Computed values

r2SCAN+SOC gives a platinum dopant on a gold site (PtAu) in Zn$_{3}$AuMg$_{4}$ (R$\bar{3}$m, no. 166) (1-in-4 replacement) a density of states N(E) averaged over approximately E$_{F}$ ± 0.4 eV of 0.289 states/eV per atom.
optB86b-vdW gives Sc3AgRh2Ge3 (Amm2) a density of states N(E) averaged over approximately E$_{F}$ ± 0.4 eV of 0.541 states/eV per atom.
r2SCAN gives W$_{3}$Zr$_{3}$C$_{5}$ (Cm, no. 8) a density of states N(E) averaged over approximately E$_{F}$ ± 0.4 eV of 0.360 states/eV per atom.
r2SCAN predicts that a neutral Ti-on-Rh antisite in Ti2CrRh (P4/mmm) (32-atom cell) has a density of states N(E) averaged over approximately E$_{F}$ ± 0.4 eV of 0.867 states/eV per atom.
r2SCAN gives Pd$_{2}$Ni$_{2}$PtLa (Cmmm, no. 65) a density of states N(E) averaged over approximately E$_{F}$ ± 0.4 eV of 0.902 states/eV per atom, a polycrystalline shear modulus in the Voigt-Reuss-Hill approximation of 63.15 GPa, a VRH-averaged elastic modulus E of 166.7 GPa, a formation energy referenced to the Cmmm phases of LaPtPd$_{4}$ and LaPtNi$_{4}$ of 30.54 meV/atom, a Poisson's ratio (Voigt–Reuss–Hill average) of 0.320 and a longitudinal acoustic velocity (polycrystalline average) of 4.663 km s⁻¹.
r2SCAN predicts that Fe$_{6}$BSi$_{2}$ (P$\bar{6}$2m, no. 189) has a density of states N(E) averaged over approximately E$_{F}$ ± 0.4 eV of 0.419 states/eV per atom, a spin polarization P close to the Fermi level of -55.67 %, a highest Γ-point phonon frequency of the simulation cell of 611.1 cm⁻¹, a largest single-site spin moment (m$_{max}$) of 2.496 μB and an orbital moment m$_{orb}$ of the most strongly magnetic element of 0.043 μB.
HSE06 gives a neutral Sn vacancy (site 2 of 3) in La2Pd3InSn4 (P-4m2) (30-atom cell) a density of states N(E) averaged over approximately E$_{F}$ ± 0.4 eV of 0.368 states/eV per atom.
r2SCAN predicts that a neutral cesium monovacancy ($\mathrm{v_{Cs}}$) in VNaCs$_{2}$I$_{6}$ (P$\bar{3}$m1, no. 164) (30 atoms/cell) has a density of states N(E) averaged over approximately E$_{F}$ ± 0.4 eV of 0.727 states/eV per atom, a spin polarization P close to the Fermi level of 37.52 %, a cell spin magnetic moment of 5.027 μB and a largest single-site spin moment (m$_{max}$) of 1.867 μB.
r2SCAN+SOC gives neutral interstitial hydrogen ($\mathrm{H_{i}}$) in ZnRh$_{2}$Ba (R3m, no. 160) (32 atoms/cell) a density of states N(E) averaged over approximately E$_{F}$ ± 0.4 eV of 0.742 states/eV per atom.
PBEsol gives neutral interstitial hydrogen ($\mathrm{H_{i}}$) in V$_{4}$C$_{3}$ (Cmmm, no. 65) (28 atoms/cell) a density of states N(E) averaged over approximately E$_{F}$ ± 0.4 eV of 0.556 states/eV per atom.
r2SCAN+SOC gives ordered W$_{0.5}$Mo$_{4.5}$Ge$_{2}$Si (P1, no. 1) a density of states N(E) averaged over approximately E$_{F}$ ± 0.4 eV of 0.603 states/eV per atom.
HISS predicts that Ca$_{3}$N (P6$_{3}$/mcm, no. 193) has a density of states N(E) averaged over approximately E$_{F}$ ± 0.4 eV of 0.375 states/eV per atom.